Calculations on AuAlTe (C2/m) with r²SCAN+rVV10 yield a main component Vzz of the EFG tensor at Al of 2.00 ×10²¹ V/m², an EFG asymmetry parameter η at the Al site of 0.20, an Al quadrupolar coupling magnitude of 7.09 MHz, a position of the highest-frequency peak in the aluminum NQR spectrum of 2.11 MHz, a main component Vzz of the EFG tensor at Te of 14.9 ×10²¹ V/m² and an EFG asymmetry parameter η at the Te site of 0.66.